[r²SCAN+rVV10 with HSE06 band edges] Ge(100)/WSe₂(0001) interface: hole barrier from Ge into WSe₂ = 0.823 eV, electron barrier from WSe₂ into Ge = 0.0787 eV
[r²SCAN+rVV10] Cs(110)/Sn(101) junction: work of interfacial separation = 0.825 J/m2, minimum distance across the interface d_min = 3.66 Å, Φ(Cs) − Φ(Sn) = -2.10 eV